Computed values

Calculations on trigonal ordered In0.5Sc0.5N (P3m1) with GGA-PBEsol yield a mean electron effective mass of 0.14 m_e.

With r²SCAN, we obtain for trigonal Zn4Mg4S7Se (P3m1) a volume of 21.4 Å³/atom.

With GGA-PBEsol, we obtain for tetragonal Sn2CrO6 (P4_2/mnm) (uniaxial strain ε = -0.8% along [110]) a volume of 11.2 Å³/atom.

With LDA, we obtain for MgB2GeO6 (R-3) a hole mass (harmonic mean over directions) of 1.421 m_e.